Calculated properties

formula, space group, system, functional, remark, result
Ta2Mn, No. 139, -, HSE03, -, calculated bandgap 0.0 eV
CrPd8, I4/mmm, -, GGA-PBEsol, not the ground state, density of states N(E) averaged over approximately EF ± 0.2 eV 1.619 states/eV per atom; degree of spin polarisation around EF 39.22 %; Voigt–Reuss–Hill shear modulus 64.94 GPa; Hill-averaged Young's modulus 175.6 GPa; elastic stiffness constant C11 302.3 GPa; elastic stiffness constant C12 121.2 GPa
SrMgIrO6, P312, "(11-20) surface, 7.8 Å film", MACE-MPA-0 (machine-learned potential), -, surface energy 0.5 J/m²
Pb2TaRuO6(11-20) surface, No. 148, slab thickness = 11.3 Å, GGA-PBEsol, -, magnetic moment 0.1 μB per atom